First-principles data

According to HSE06 ΔSCF on r2SCAN+rVV10 geometries, a surface As atom (bonded to 2 Ga and As; 1.0 Å above the adsorbate-free surface's top heavy atom) beside reacted SF6 (split into F3S (with no bond to the surface) and 3 × F (on Ga)) on clean (110) surface of GaAs (at a coverage of 0.74/nm²) (remark: its lab check passed, but had no case like this; other products may be lower) has a ΔEB(As 3d5/2) relative to the substrate line of 0.33 eV.